Simulation summary

crystal	space group	theory	avg. distance from Rb to its 9 NNs [Å]
orthorhombic CsRbC₂O₂	Cmcm	HSE	3.127